| crystal | symmetry | method | modulus of elasticity in shear [GPa] | E-modulus [GPa] |
|---|---|---|---|---|
| hexagonal Li2BeMo2Si3N8 | #194 | r²SCAN+rVV10 | 142 | 344 |
| HfNbB2 | Cmcm | r2SCAN meta-GGA | 140 | 345 |
| tetragonal Ir4Be3Zn2 | #139 | r2SCAN meta-GGA | 105 | 271 |
| monoclinic RbYHf2O6 | #14 | r2SCAN meta-GGA | 53 | 137 |
| monoclinic zinc metaarsenite | #14 | r2SCAN meta-GGA | 13 | 35 |
| rhombohedral cadmium metastannate | - | r2SCAN meta-GGA | 49 | 134 |
| Cd2Al2O5 | Cc | r2SCAN meta-GGA | 72 | 188 |
| TaIr2 | Pnma | DFT-LDA | 165 | 427 |
| tetragonal InGaN2 | #113 | r2SCAN meta-GGA | 77 | 200 |
| orthorhombic BeAl2SiO6 | #62 | r2SCAN meta-GGA | 171 | 418 |
| VTc2Sb | Fm-3m | r²SCAN+rVV10 | 110 | 288 |
| K5Ba3Bi4Zr4O24 | P-43m | r2SCAN meta-GGA | 89 | 221 |
| monoclinic Sr3SnSeS3 | #8 | r2SCAN meta-GGA | 25 | 62 |
| rhombohedral La2Th2UO10 | #166 | r2SCAN meta-GGA | 76 | 199 |
| PdCu47Ge6 | P1 | r2SCAN meta-GGA | 43 | 118 |
| cubic Mn4GaSe8 | #216 | r2SCAN meta-GGA | 24 | 63 |
| trigonal Li2Mg2Hf3B10 | #156 | r2SCAN meta-GGA | 81 | 190 |
| monoclinic GaAs3O9 | #9 | r2SCAN meta-GGA | 37 | 90 |
| hexagonal NdPtSn | #189 | r2SCAN meta-GGA | 53 | 138 |
| rhombohedral Pd2Sc2Se3 | #166 | r2SCAN meta-GGA | 30 | 82 |
| tetragonal Ti33Ge2Si13 | #97 | r2SCAN meta-GGA | 93 | 229 |
| orthorhombic WNiB2 | #63 | r2SCAN meta-GGA | 181 | 458 |
| triclinic Sr4HfIr2TaO12 | #2 | r2SCAN meta-GGA | 72 | 191 |
| monoclinic Ni8In3GaN2 | #11 | r2SCAN meta-GGA | 55 | 148 |
| tetragonal MnAlSi | #107 | r2SCAN meta-GGA | 154 | 363 |
| monoclinic Co3Ni2Pt | #5 | r2SCAN meta-GGA | 85 | 226 |
| VMoO5 | C2/m | r²SCAN+U | 38 | 98 |
| tetragonal Ag4Mg14InSbTe20 | #82 | r²SCAN+rVV10 | 12 | 33 |
| orthorhombic Ni3GeSi5 | #64 | r2SCAN meta-GGA | 66 | 173 |
| orthorhombic Cs2NiAl4Si2 | #68 | r²SCAN+rVV10 | 17 | 41 |
| tetragonal ScPt5Ge | #123 | DFT-LDA | 95 | 252 |
| NiPd2Pt2 | I4/mmm | r2SCAN meta-GGA | 83 | 220 |